Simulation summary

Au2Al3 (space group P-3m1)
functional: G0W0@r2SCAN
excited-electron lifetime at 2 eV from one-shot GW: 14.0 fs
electron inelastic mean free path λ at 2 eV in the G0W0 approximation: 13.8 nm
electron inelastic mean free path λ at 5 eV in the G0W0 approximation: 2.62 nm
τh at 2 eV (G₀W₀): 14.3 fs
G0W0 hole inelastic mean free path at 2 eV: 14.9 nm

Fe3Al2Si4 (space group Cmcm)
functional: G0W0@r2SCAN
excited-electron lifetime at 2 eV from one-shot GW: 9.5 fs
electron inelastic mean free path λ at 2 eV in the G0W0 approximation: 3.4 nm
electron inelastic mean free path λ at 5 eV in the G0W0 approximation: 1.5 nm
τh at 2 eV (G₀W₀): 6.9 fs
G0W0 hole inelastic mean free path at 2 eV: 0.9 nm

ScHfSb (space group I4/mmm), start: r²SCAN
functional: G0W0@r2SCAN
excited-electron lifetime at 2 eV from one-shot GW: 4.3 fs
electron inelastic mean free path λ at 2 eV in the G0W0 approximation: 1.2 nm
τh at 2 eV (G₀W₀): 4.0 fs
G0W0 hole inelastic mean free path at 2 eV: 1.1 nm
electron inelastic mean free path λ at 5 eV in the G0W0 approximation: 0.4 nm

Pt3Cd2 (space group R32)
functional: G0W0@r2SCAN
excited-electron lifetime at 2 eV from one-shot GW: 6.6 fs
electron inelastic mean free path λ at 2 eV in the G0W0 approximation: 6.3 nm
electron inelastic mean free path λ at 5 eV in the G0W0 approximation: 1.73 nm
τh at 2 eV (G₀W₀): 2.5 fs
G0W0 hole inelastic mean free path at 2 eV: 0.4 nm

Cu2HfGa (space group Fm-3m)
functional: G0W0@r2SCAN
excited-electron lifetime at 2 eV from one-shot GW: 10.8 fs
electron inelastic mean free path λ at 2 eV in the G0W0 approximation: 4.1 nm
electron inelastic mean free path λ at 5 eV in the G0W0 approximation: 1.3 nm
τh at 2 eV (G₀W₀): 14.7 fs
G0W0 hole inelastic mean free path at 2 eV: 8.25 nm

Sc3IrC4 (space group C2/m)
functional: G0W0@r2SCAN
excited-electron lifetime at 2 eV from one-shot GW: 7.5 fs
electron inelastic mean free path λ at 2 eV in the G0W0 approximation: 2.04 nm
electron inelastic mean free path λ at 5 eV in the G0W0 approximation: 0.4 nm
τh at 2 eV (G₀W₀): 5.8 fs
G0W0 hole inelastic mean free path at 2 eV: 1.9 nm

LiTi4N4 (space group I4/m)
functional: G0W0@r2SCAN
excited-electron lifetime at 2 eV from one-shot GW: 4.6 fs
electron inelastic mean free path λ at 2 eV in the G0W0 approximation: 1.0 nm
electron inelastic mean free path λ at 5 eV in the G0W0 approximation: 0.3 nm
τh at 2 eV (G₀W₀): 2.9 fs
G0W0 hole inelastic mean free path at 2 eV: 0.7 nm

Mg3TcN4 (space group Pmn2_1)
functional: G0W0@r2SCAN
excited-electron lifetime at 2 eV from one-shot GW: 1.2 fs
electron inelastic mean free path λ at 2 eV in the G0W0 approximation: 0.2 nm
electron inelastic mean free path λ at 5 eV in the G0W0 approximation: 0.5 nm